## Y6Pb3O2 [I4/mmm]
DFT (PBEsol) results
formation energy per atom: -1.51 eV/atom